First-principles data

We ran MACE-MPA-0 (machine-learned potential) on Mo2Nb2CN (P3m1) (remark: without LO-TO splitting) and found that its top optical phonon is 604 cm⁻¹.